First-principles data

Stillinger-Weber (force field) predicts that CdHg₄Se₅ in Imm2 has a shear modulus (Hill average) of 20.95 GPa, a Young's modulus (Hill average) of 55.40 GPa, a Poisson's ratio (Hill average) of 0.322, a longitudinal speed of sound in a polycrystal of 3.211 km/s, a transverse speed of sound in a polycrystal of 1.644 km/s and an elastic Debye temperature of 180.4 K.
SevenNet-l3i5 (machine-learned potential) predicts that WNbZrSnS₈ in P1̄ has a shear modulus (Hill average) of 18.99 GPa, a Young's modulus (Hill average) of 48.43 GPa, a Poisson's ratio (Hill average) of 0.275, a longitudinal speed of sound in a polycrystal of 3.642 km/s, a transverse speed of sound in a polycrystal of 2.029 km/s and an elastic Debye temperature of 239.0 K.
DFT (PBEsol) gives vacancy-ordered double perovskite cesium tellurium bromide a shear modulus (Hill average) of 6.48 GPa, a Young's modulus (Hill average) of 16.40 GPa, an elastic constant C11 of 18.14 GPa, an elastic constant C12 of 8.37 GPa and an elastic constant C44 of 7.83 GPa.
PET-OMat-S (machine-learned potential) predicts that Ag2PbSnCl6 in R3 has a shear modulus (Hill average) of 3.39 GPa, a Young's modulus (Hill average) of 9.55 GPa, an elastic constant C11 of 24.96 GPa, an elastic constant C12 of 19.58 GPa, an elastic constant C13 of 12.81 GPa and an elastic constant C33 of 19.24 GPa.
MACE-MPA-0 (machine-learned potential) gives MgCuZn₂Se₄ in I4̄2m a shear modulus (Hill average) of 17.54 GPa, a Young's modulus (Hill average) of 47.03 GPa, an elastic constant C11 of 61.17 GPa, an elastic constant C12 of 41.37 GPa, an elastic constant C13 of 42.67 GPa and an elastic constant C33 of 68.30 GPa.
SevenNet-0 (machine-learned potential) predicts that BaLaAu₂Sn₂ in P3̄m1 has a shear modulus (Hill average) of 16.16 GPa, a Young's modulus (Hill average) of 43.37 GPa, an elastic constant C11 of 90.81 GPa, an elastic constant C12 of 49.16 GPa, an elastic constant C13 of 33.97 GPa and an elastic constant C33 of 42.19 GPa.
PET-OMat-S (machine-learned potential) gives SrAg₂SiS₄ in I222 a shear modulus (Hill average) of 16.34 GPa, a Young's modulus (Hill average) of 43.51 GPa, a Poisson's ratio (Hill average) of 0.331, a longitudinal speed of sound in a polycrystal of 3.905 km/s, a transverse speed of sound in a polycrystal of 1.961 km/s and an elastic Debye temperature of 232.1 K.
PET-MAD-S 1.6 (machine-learned potential) predicts that Mg₂Zn₅O₇ in R3m has a shear modulus (Hill average) of 42.75 GPa, a Young's modulus (Hill average) of 116.4 GPa, an elastic constant C11 of 220.4 GPa, an elastic constant C12 of 109.9 GPa, an elastic constant C13 of 91.17 GPa and an elastic constant C33 of 235.5 GPa.
DFT (PBEsol) gives Sr₂Ca₂Zn₂P₂BiSb in Cm a shear modulus (Hill average) of 26.86 GPa, a Young's modulus (Hill average) of 66.91 GPa, a Poisson's ratio (Hill average) of 0.246, a longitudinal speed of sound in a polycrystal of 3.995 km/s, a transverse speed of sound in a polycrystal of 2.320 km/s and an elastic Debye temperature of 259.0 K.
rigid-ion Morse (force field) predicts that TiSiO₄ (titanium orthosilicate) in I4̄ has a shear modulus (Hill average) of 34.39 GPa, a Young's modulus (Hill average) of 93.32 GPa, an elastic constant C11 of 132.7 GPa, an elastic constant C12 of 96.51 GPa, an elastic constant C44 of 52.79 GPa and a Poisson's ratio (Hill average) of 0.357.
PET-OMat-S+D3(BJ) (machine-learned potential) predicts that In2CS in I-42d has a shear modulus (Hill average) of 37.18 GPa, a Young's modulus (Hill average) of 96.47 GPa, an elastic constant C11 of 113.1 GPa, an elastic constant C12 of 63.12 GPa, an elastic constant C13 of 63.06 GPa and an elastic constant C33 of 109.4 GPa.
DFT (PBEsol) predicts that MgNbRuIr in F4̄3m has a shear modulus (Hill average) of 108.8 GPa, a Young's modulus (Hill average) of 280.6 GPa, an elastic constant C11 of 359.6 GPa, an elastic constant C12 of 153.8 GPa, an elastic constant C44 of 112.9 GPa and a Poisson's ratio (Hill average) of 0.290.
MACE-MPA-0 (machine-learned potential) gives Cs₂TaBiO₆ in Fm3̄m a shear modulus (Hill average) of 55.83 GPa, a Young's modulus (Hill average) of 120.3 GPa, an elastic constant C11 of 111.2 GPa, an elastic constant C12 of 15.49 GPa, an elastic constant C44 of 61.89 GPa and a Poisson's ratio (Hill average) of 0.077.
revPBE0 predicts that Zn3CdSSeTe2 in Cm has a shear modulus (Hill average) of 23.30 GPa, a Young's modulus (Hill average) of 60.62 GPa, a highest zone-centre vibration of the computed cell of 269.8 cm⁻¹, an energy of mixing from Cd4SSeTe2 and Zn4SSeTe2 in the I-42m structure of 6.294 meV/atom, a Poisson's ratio (Hill average) of 0.301 and a longitudinal speed of sound in a polycrystal of 3.970 km/s.
N12 gives Cs₂CaCdBi₂ in P4̄m2 a shear modulus (Hill average) of 8.19 GPa, a Young's modulus (Hill average) of 20.41 GPa, an elastic constant C11 of 33.32 GPa, an elastic constant C12 of 6.87 GPa and an elastic constant C13 of 7.74 GPa.
PET-OMAD-S+D3(BJ) (machine-learned potential) predicts that Zn5SSe2Te2 in R3m has a shear modulus (Hill average) of 26.17 GPa, a Young's modulus (Hill average) of 68.96 GPa, an elastic constant C11 of 105.0 GPa, an elastic constant C12 of 43.78 GPa, an elastic constant C13 of 38.69 GPa and an elastic constant C33 of 115.3 GPa.
MACE-MPA-0 (machine-learned potential) gives Ga₅Al₃N₇As in P3m1 a shear modulus (Hill average) of 68.63 GPa, a Young's modulus (Hill average) of 175.6 GPa, an elastic constant C11 of 234.5 GPa, an elastic constant C12 of 78.83 GPa, an elastic constant C13 of 78.71 GPa and an elastic constant C33 of 252.2 GPa.
PET-OMat-S (machine-learned potential) gives NbCr2C2N in Amm2 a shear modulus (Hill average) of 216.1 GPa, a Young's modulus (Hill average) of 531.5 GPa, a Poisson's ratio (Hill average) of 0.230, a longitudinal speed of sound in a polycrystal of 9.359 km/s, a transverse speed of sound in a polycrystal of 5.544 km/s and an elastic Debye temperature of 871.0 K.
GFN1-xTB (tight binding) gives Ga3InP3Sb in Amm2 a shear modulus (Hill average) of 31.46 GPa, a Young's modulus (Hill average) of 82.09 GPa, a Poisson's ratio (Hill average) of 0.305, a Vickers hardness (empirical estimate) of 4.751 GPa, a longitudinal speed of sound in a polycrystal of 4.939 km/s and a transverse speed of sound in a polycrystal of 2.618 km/s.
MACE-MPA-0 (machine-learned potential) predicts that Pb4MgSe2Te3 in R3m has a shear modulus (Hill average) of 19.56 GPa, a Young's modulus (Hill average) of 50.66 GPa, an elastic constant C11 of 62.48 GPa, an elastic constant C12 of 28.05 GPa, an elastic constant C13 of 31.73 GPa and an elastic constant C33 of 62.84 GPa.
PET-OMAD-S (machine-learned potential) predicts that Rb₄AuBr₂Cl in P2/m has a shear modulus (Hill average) of 6.97 GPa, a Young's modulus (Hill average) of 17.90 GPa, a Poisson's ratio (Hill average) of 0.284, a longitudinal speed of sound in a polycrystal of 2.433 km/s, a transverse speed of sound in a polycrystal of 1.336 km/s and an elastic Debye temperature of 130.7 K.
PET-OMAD-S (machine-learned potential) gives Mg4SnGeO8 in F-43m a shear modulus (Hill average) of 90.31 GPa, a Young's modulus (Hill average) of 226.5 GPa, a highest zone-centre vibration of the computed cell of 745.0 cm⁻¹, an energy of mixing from Mg2GeO4 and Mg2SnO4 in the Fd-3m structure of 11.18 meV/atom, a Poisson's ratio (Hill average) of 0.254 and a longitudinal speed of sound in a polycrystal of 7.709 km/s.
PET-MAD-S 1.6 (machine-learned potential) gives In₅Ga₂As₃P₄ in R3m a shear modulus (Hill average) of 31.27 GPa, a Young's modulus (Hill average) of 80.41 GPa, an elastic constant C11 of 108.5 GPa, an elastic constant C12 of 41.58 GPa, an elastic constant C13 of 34.53 GPa and an elastic constant C33 of 125.3 GPa.
MACE-MPA-0+D3(BJ) (machine-learned potential) gives Hf2SnGeO8 in I-4m2 a shear modulus (Hill average) of 57.48 GPa, a Young's modulus (Hill average) of 157.4 GPa, a highest zone-centre vibration of the computed cell of 863.5 cm⁻¹, an energy of mixing from HfGeO4 and HfSnO4 in the I41/amd structure of 9.681 meV/atom, a Poisson's ratio (Hill average) of 0.369 and a longitudinal speed of sound in a polycrystal of 6.082 km/s.
MACE-MPA-0 (machine-learned potential) gives NbAgNi₄ in F4̄3m a shear modulus (Hill average) of 91.73 GPa, a Young's modulus (Hill average) of 239.9 GPa, an elastic constant C11 of 308.8 GPa, an elastic constant C12 of 157.3 GPa, an elastic constant C44 of 104.3 GPa and a highest zone-centre vibration of the computed cell of 324.7 cm⁻¹.
MACE-MPA-0 (machine-learned potential) predicts that Mn3ZnS2Te2 in Pm (remark: doubtful) has a shear modulus (Hill average) of 15.22 GPa, a Young's modulus (Hill average) of 39.80 GPa, a Poisson's ratio (Hill average) of 0.308, a longitudinal speed of sound in a polycrystal of 3.567 km/s, a transverse speed of sound in a polycrystal of 1.880 km/s and an elastic Debye temperature of 209.9 K.
PET-MAD-S 1.6 (machine-learned potential) predicts that ZnCdN12 in P1 has a shear modulus (Hill average) of 7.39 GPa, a Young's modulus (Hill average) of 19.35 GPa, a highest zone-centre vibration of the computed cell of 2195 cm⁻¹, a Poisson's ratio (Hill average) of 0.308, a longitudinal speed of sound in a polycrystal of 3.148 km/s and a transverse speed of sound in a polycrystal of 1.657 km/s.
HSE06 hybrid DFT gives SnGeSi₄ in P3m1 a shear modulus (Hill average) of 54.79 GPa, a Young's modulus (Hill average) of 133.8 GPa, an elastic constant C11 of 157.5 GPa, an elastic constant C12 of 43.57 GPa, an elastic constant C13 of 35.63 GPa and an elastic constant C33 of 176.0 GPa.
PET-OMat-S (machine-learned potential) gives V₂Fe in P3̄m1 a shear modulus (Hill average) of 85.60 GPa, a Young's modulus (Hill average) of 224.4 GPa, an elastic constant C11 of 302.7 GPa, an elastic constant C12 of 134.0 GPa, an elastic constant C13 of 153.5 GPa and an elastic constant C33 of 289.7 GPa.
MACE-MPA-0 (machine-learned potential) gives BaFeAsO₆ in P312 (remark: not the ground state) a shear modulus (Hill average) of 34.42 GPa, a Young's modulus (Hill average) of 89.52 GPa, an elastic constant C11 of 128.9 GPa, an elastic constant C12 of 48.11 GPa, an elastic constant C13 of 49.15 GPa and an elastic constant C33 of 122.6 GPa.
MACE-MPA-0 (machine-learned potential) predicts that Cs₂AuAs in Cmcm (remark: doubtful: it relaxed to a cell whose proportions differ from the given one's by over 8%) has a shear modulus (Hill average) of 6.07 GPa, a Young's modulus (Hill average) of 16.24 GPa, a Poisson's ratio (Hill average) of 0.338, a longitudinal speed of sound in a polycrystal of 2.090 km/s, a transverse speed of sound in a polycrystal of 1.034 km/s and an elastic Debye temperature of 101.6 K.
DFT (PBEsol) predicts that Cu₃In₂AlO₆ in C2/m has a shear modulus (Hill average) of 49.78 GPa, a Young's modulus (Hill average) of 134.3 GPa, a Poisson's ratio (Hill average) of 0.350, a longitudinal speed of sound in a polycrystal of 5.936 km/s and a transverse speed of sound in a polycrystal of 2.855 km/s.